{"compound": "Al7P5As2", "space_group": "R3m", "method": "MACE-MPA-0 (machine-learned potential)", "volume [Å³ per atom]": 21}
{"compound": "TiPtO4", "space_group": "P2/m", "method": "r2SCAN+D3(BJ)", "volume [Å³ per atom]": 11}
{"compound": "V2MoS8", "space_group": "Cmm2", "system": "pressurized to 1.5 GPa", "method": "r2SCAN+D3(BJ)", "volume [Å³ per atom]": 24}
{"compound": "WNb3Se8", "space_group": "P-6m2", "method": "rev-vdW-DF2", "volume [Å³ per atom]": 22}
{"compound": "Pb4CdS2Se3", "space_group": "R-3m", "method": "HSE12s+SOC", "volume [Å³ per atom]": 27}
{"compound": "W2CoNi2Si4", "space_group": "P3m1", "method": "DFT (PBEsol)", "volume [Å³ per atom]": 14}
{"compound": "Nb3SnC", "space_group": "Cmcm", "method": "DFT (PBEsol)", "volume [Å³ per atom]": 16}
{"compound": "V3Ga", "space_group": "P63/mmc", "method": "HISS", "volume [Å³ per atom]": 13}